DFT results

- KCsHCl (P4mm): PBEsol lattice parameter along the a axis 4.348 angstrom, length of lattice vector c 6.887 angstrom
- Ni4Pd3 (R-3m), Li_Pd defect (next to 3 Ni and 9 Pd), 8.33% Li: PBE lattice parameter along the a axis 2.644 angstrom, length of lattice vector c 44.66 angstrom, average nearest-neighbor distance at the 12-coordinate dopant site 2.682 angstrom, per-atom volume change ΔV/V0 -1.075 %
- Al2Fe3Si3 (P-1), Ga_Si defect (11-fold site), 1 in 12: PBEsol lattice parameter along the a axis 4.594 angstrom, cell length b 6.247 angstrom, length of lattice vector c 7.400 angstrom, average nearest-neighbor distance at the 11-coordinate dopant site 2.560 angstrom, per-atom volume change ΔV/V0 0.747 %
- NbWCN (Cm): LDA lattice parameter along the a axis 7.566 angstrom, cell length b 2.903 angstrom, length of lattice vector c 5.036 angstrom, theoretical density 12.17 g/cm3, average nearest-neighbour interatomic distance 2.161 angstrom, angle β between the conventional lattice vectors a and c 131.7 degrees
- ordered AlSb0.25P0.75 (P-43m), Si_Sb defect, 1 in 4: PBEsol lattice parameter along the a axis 5.613 angstrom, average nearest-neighbor distance at the 4-coordinate dopant site 2.394 angstrom, per-atom volume change ΔV/V0 -1.504 %
- Ga2PdLi (Fm-3m), Cu_Pd defect, 1 in 8: PBEsol lattice parameter along the a axis 6.088 angstrom, average nearest-neighbor distance at the 8-coordinate dopant site 2.613 angstrom, per-atom volume change ΔV/V0 -0.387 %
- PtZnAs2 (R3m): PBEsol lattice parameter along the a axis 4.021 angstrom, length of lattice vector c 18.48 angstrom, theoretical density 7.899 g/cm3, average nearest-neighbour interatomic distance 2.396 angstrom, shortest nearest-neighbor distance 2.389 angstrom
- InSb (Cmcm): PBE lattice parameter along the a axis 6.147 angstrom, cell length b 6.209 angstrom, length of lattice vector c 18.54 angstrom
- Mo2Zr Laves phase, Sc_Zr defect, 1 in 8: r2SCAN lattice parameter along the a axis 7.594 angstrom, average nearest-neighbor distance at the 16-coordinate dopant site 3.182 angstrom, per-atom volume change ΔV/V0 -0.099 %
- Pt2NiTe3 (C2/m): PBEsol lattice parameter along the a axis 17.17 angstrom, cell length b 3.935 angstrom, length of lattice vector c 7.887 angstrom, theoretical density 10.70 g/cm3, average nearest-neighbour interatomic distance 2.543 angstrom, angle β between the conventional lattice vectors a and c 104.3 degrees
- ordered ZnSe0.5Te0.5 (P3m1): PBE lattice parameter along the a axis 4.210 angstrom, length of lattice vector c 6.913 angstrom
- In2Ga2AlAs5 (Cm), Hg substituting for In (site 1 of 2), 1 in 6: PBEsol lattice parameter along the a axis 7.126 angstrom, cell length b 4.123 angstrom, length of lattice vector c 17.08 angstrom, average nearest-neighbor distance at the 4-coordinate dopant site 2.575 angstrom, per-atom volume change ΔV/V0 -0.534 %
- AlVC2 (P63mc): PBEsol lattice parameter along the a axis 3.288 angstrom, length of lattice vector c 9.826 angstrom
- Ta (Im-3m), Ti substituting for Ta, 1 in 32: PBE lattice parameter along the a axis 3.318 angstrom, average nearest-neighbor distance at the 8-coordinate dopant site 2.875 angstrom, per-atom volume change ΔV/V0 -0.234 %
- AgAlCl4 (P-1): PBE+D3(BJ) lattice parameter along the a axis 3.501 angstrom, cell length b 6.087 angstrom, length of lattice vector c 6.799 angstrom, theoretical density 3.410 g/cm3, average nearest-neighbour interatomic distance 2.390 angstrom, average distance between Al and its 6 nearest neighbours 2.355 angstrom
- Ba2Zr7O16 (R-3), Hf substituting for Zr (6-fold site), 1 in 7: PBEsol lattice parameter along the a axis 6.448 angstrom, length of lattice vector c 27.05 angstrom, average nearest-neighbor distance at the 6-coordinate dopant site 2.089 angstrom, per-atom volume change ΔV/V0 -0.426 %